Formula & Symmetry & Functional & AFQMC correction to E$_{coh}$ [eV atom⁻¹] \\
\hline
Ruddlesden–Popper Sr$_3$Ti$_2$O$_7$ & I4/mmm & AFQMC on cohesion (against r2SCAN) & -0.19 \\
strontium sulfide (SrS$_2$) & I4/mcm & AFQMC on cohesion (against r2SCAN+rVV10) & -0.11 \\
cesium rubidium gold arsenide (Cs$_2$RbAu$_3$As$_2$) & R$\bar{3}$m & AFQMC on cohesion (against r2SCAN+rVV10) & -0.20 \\
Ga$_4$GeSb$_2$Se & I$\bar{4}$2m & AFQMC on cohesion (against r2SCAN) & 0.15 \\
K3Li3P2 & R-3m & AFQMC on cohesion (against r2SCAN) & 0.04 \\
BaPo & Fm-3m & AFQMC on cohesion (against r2SCAN) & 0.06 \\
KGe$_2$N$_3$ & Cmc2$_1$ & AFQMC on cohesion (against r2SCAN) & 0.10 \\
wolframite-type ScNbO$_4$ & - & AFQMC on cohesion (against r2SCAN) & 0.03 \\
cesium sulfide (Cs$_2$S$_2$) & Immm & AFQMC on cohesion (against r2SCAN) & 0.09 \\
BaAgTeF & P4/nmm & AFQMC on cohesion (against r2SCAN) & -0.05 \\
P2O5 & Fdd2 & AFQMC on cohesion (against r2SCAN) & -0.04 \\
AgCuHgSiS4 & I-4 & AFQMC on cohesion (against r2SCAN) & 0.03 \\
CsAsF$_6$ & R$\bar{3}$ & AFQMC on cohesion (against r2SCAN) & -0.01 \\
cubic K$_2$SnCl$_6$ & Fm$\bar{3}$m & AFQMC on cohesion (against r2SCAN+rVV10) & -0.03 \\
calcium yttrium bismuth selenide (CaYBiSe$_4$) & P2/m & AFQMC on cohesion (against r2SCAN+rVV10) & -0.14 \\
Li2BaSe2 & P-3m1 & AFQMC on cohesion (against r2SCAN) & 0.04 \\